{"formula": "copper on Al sites in the NiAl(110) / Si-terminated 3C-SiC(111) coincidence interface", "case": "on the most strongly compressed Al site, 1.16 nm²/solute, 10:14 matched surface cells, rotated 10.9°, SiC strained by 1.4%/-0.6%", "xc": "r²SCAN", "remark": "not checked against measurements; an idealized interface, with no sites tried inside the SiC", "bulk-to-segregation-site energy difference for the solute, substitutional in bulk NiAl as reference (negative = exothermic segregation) [eV]": 0.08}
{"formula": "Ag substituting for Al at the Σ3 (111)[11̄0] symmetric tilt grain boundary in NiAl with the CsCl structure", "case": "substitutional at the most compressed Al site, one solute per 0.57 nm²", "xc": "r²SCAN", "remark": "not checked against measurements", "bulk-to-segregation-site energy difference for the solute, substitutional in bulk NiAl as reference (negative = exothermic segregation) [eV]": 0.11}